| formula | symmetry | system | functional | remark | result | expt. |
|---|---|---|---|---|---|---|
| CdPb | P4/mmm | - | MACE-MPA-0 (machine-learned potential) | doubtful: the cell and its end members may not have kept one structure | mixing energy relative to Pb and Cd in the Fm3̄m structure 46.22 meV per atom | - |
| W | Im-3m | - | DFT (PBE) | - | electronic DOS in a window of about ±0.2 eV centered on the Fermi energy 0.458 states/eV per atom; Fermi velocity averaged over the Fermi surface 8.016 10⁵ m/s; Hill-averaged shear modulus G_H 149.2 GPa; Young's modulus (Voigt–Reuss–Hill average) 384.9 GPa; C11 515.6 GPa; C12 200.2 GPa | shear modulus = 150 GPa (soft), Young's modulus = 411 GPa (bcc), C11 = 501 GPa (bcc), C12 = 204.37 GPa (cubic, single crystal, 297 K) |
| alpha-titanium | P6₃/mmc, No. 194 | (0001) in-plane biaxial strain of +3% | DFT (PBEsol) | - | unit-cell edge length a 2.988 Å; unit-cell parameter c 4.479 Å; calculated density 4.590 g/cm^3; mean NN distance 2.827 Å; shortest center-to-vertex distance in the Ti coordination polyhedron 2.827 Å; distance from titanium to the furthest atom in its first coordination sphere 2.988 Å | unstrained Ti (hcp, P63/mmc): a = 2.95, c = 4.68 Å (298 K); unstrained Ti (α, hcp, P63/mmc): density = 4.51 g/cm³ (293 K) |
| HgBe2S3 | P3m1 | - | DFT (PBEsol) | - | average electron effective mass 0.23 mₑ | - |
| magnesium metasilicate | R3̄c, No. 167 | - | r2SCAN meta-GGA | - | calculated density 3.196 g/cm^3; mean NN distance 1.682 Å; unit-cell edge length a 4.982 Å; unit-cell parameter c 14.56 Å; mean distance d_avg of the 3 nearest atoms from the Si site 1.580 Å | MgSiO3 (phase not stated): density = 3.19 g/cm³ (monoclinic) |
| LaAuGe | P6₃mc, No. 186 | (0001) in-plane biaxial strain of +0.75% | r2SCAN meta-GGA | - | relative change in the (0001) interplanar spacing -0.906 % | - |
| GaAlSb₂ | P4̄m2, No. 115 | - | DFT (PBEsol) | - | average electron effective mass 0.11 mₑ | - |
| D022 titanium trialuminide | I4/mmm, No. 139 | (001) in-plane biaxial strain of +0.75% | SevenNet-l3i5 (machine-learned potential) | - | lowest optical phonon frequency at Γ (imaginary shown as negative) 172.9 cm⁻¹ | - |